When TiSnO4 (Cm) is calculated with DFT (r2SCAN), the O 2p electron count per atom (filled states) is 5.0 and the normalized first moment of the occupied O 2p projected density of states about the VBM is -2.62 eV.
We ran r²SCAN+U on Zn2TiWO6 (R3) and found that its mean W spin magnetic moment including the spin polarization it induces is 2 μB.